crystal, case, method, remark, result
non-crystalline HfO2 with 6.7 surface OH groups per square nanometer, "reaction [C6H5O3P]H* + HfCl4 → [C6H5O3P]HfCl3* + HCl at a full inhibitor layer of phenylphosphonic acid (bound by PhPO3H2 + OH* → PC6H5O3* + H* + H2O; 3.3 per nm²), less one molecule per cell,, 1.19 nm² supercell", r2SCAN+rVV10, one patch of a glass that a learned potential made, TS bond length of the reacting H–Cl pair 1.43 angstrom; TS bond length of the reacting Hf–O pair 2.22 angstrom; TS bond length of the reacting O–H pair 1.41 angstrom; TS bond length of the reacting Hf–Cl pair 2.77 angstrom
clean (100) surface of TiN, "reaction [C8H17O3P]H* + MoCl5 → [C8H17O3P]MoCl4* + HCl at a full inhibitor layer of octylphosphonic acid (bound by OctPO3H2 → PC8H18O3* + ½ H2; 5.0 per nm²), 1.78 nm² supercell", r2SCAN+rVV10, "not checked against measurements; a higher saddle may lie on the way; the adsorbed precursor is ionized, so this holds only at about one per cell", Ea from the adsorbed state 0.89 eV